First-principles data

Within DFT-HSE06, BeMgS2 (I-42d, no. 122) is found to have a calculated VBM–CBM gap of 4.16 eV.

BeI2 (Pna21, no. 33) was studied in DD-RSH-CAM with spin-orbit coupling, where its calculated VBM–CBM gap equals 5.70 eV.

Measurements on ZnAg2SiS4 (Pc) find a band gap of 3.28 eV (monoclinic, direct). wurtz-kesterite ZnAg2SiS4 was studied in DFT-HSE06, where its calculated VBM–CBM gap equals 3.00 eV.

CdTl4Te3 (I4/mcm, no. 140) was studied in r²SCANh, where its calculated VBM–CBM gap equals 0.00 eV.